Calculations on C14 Nb$_{2}$Co$_{3}$Si with r²SCAN yield a median-to-maximum ratio of the plasma frequencies along the three principal axes of 0.91, a flat-surface absorptance averaged over the solar spectrum of 37 %, a visible light transmittance of a film 200 nm thick of 0.00 %, a −ε$_{1}$/ε$_{2}$ at 555 nm of 0.00, a 555 nm reflectivity of 57 % and a ΔR between polarizations at 555 nm of 0 points.
Calculations on the (1 0 -2) face of CsCOF$_{3}$ (space group P2$_{1}$/c, #14) with r2SCAN+rVV10 yield a VBM depth below vacuum of 7.27 eV.
Calculations on LiSiBO4 (space group I-4) with HSE06 (remark: without LO-TO splitting) yield a highest-frequency Γ mode without LO–TO splitting of 1014 cm⁻¹.
With G₀W₀@r2SCAN, we obtain for wolframite InTaO4 (space group P2/c) (start: r²SCAN) a minimum direct G0W0 band gap (r2SCAN starting point) of 5.91 eV and a minimum direct gap minus fundamental gap from G0W0 on top of r2SCAN of 0.21 eV.
Calculations on YPdF$_{6}$ (space group P-1, #2) (wavelength: 193) with HSE06 yield a HSE06 refractive index at 193 nm of 1.78 and a birefringence Δn (λ = 193 nm, HSE06 bands) of 0.920.
With r2SCAN+rVV10, we obtain for ZnGeBiAs (space group I2$_{1}$2$_{1}$2$_{1}$, #24) a volume per atom of 26.4 Å³/atom.
With HSE06, we obtain for Zn$_{2}$BeO$_{3}$ (space group Imm2, #44) a hole Fermi surface complexity factor (HSE06) of 2.2, a HSE06 hole effective mass along the lightest direction of 0.53 m0, a HSE06 hole effective mass along the heaviest direction of 11.22 m0, a smallest HSE06 direct gap between the top two valence bands near the band edge of 0.19 eV, an assured hole Fermi surface complexity factor (HSE06) of 2.2 and an assured hole density-of-states effective mass (HSE06) of 2.01 m0.
With r²SCAN, we obtain for K$_{2}$AlF$_{5}$ (space group P4/mmm, #123) a density of 2.59 g cm⁻³, a signed distance to the hull of all other phases (positive above) of 10 meV atom⁻¹ and a cohesive energy per atom of 4.72 eV atom⁻¹. When K2AlF5 (K2AlF5-2, orthorhombic Pbcn) is measured, the density is 2.959 g/cm³ (single crystal, 293 K, X-ray density, single-crystal X-ray diffraction).
With r2SCAN+rVV10, we obtain for Ta$_{4}$CoAs (space group P4/nbm, #125) a K$_{0}$ of 227 GPa.
Calculations on the (01-12) face of As$_{3}$Se$_{2}$ (space group R-3m, #166) with r2SCAN+rVV10 yield a surface energy σ of 0.09 J/m².
With r2SCAN, from the optical spectrum, we obtain for ScNiSn (space group Pnma, #62) an ω$_{p}$,intra of 3.62 eV.
With Boltzmann equation in r2SCAN, we obtain for LiInMo$_{2}$O$_{8}$ (space group C2/c, #15) a relative coherence contribution to the lattice thermal conductivity at 300 K (BTE, r2SCAN) of 12.99 %, a ratio of maximum to minimum directional lattice thermal conductivity at 300 K from the Boltzmann transport equation with the r2SCAN functional of 1.48, a smallest eigenvalue of the κ$_{L}$ tensor at 300 K (r2SCAN-BTE) of 3.03 W/m·K, an average phonon linewidth-to-frequency ratio at 300 K from the Boltzmann transport equation with r2SCAN of 2.53 % and an average κ$_{L}$ (r2SCAN, 300 K) of 3.66 W/m·K.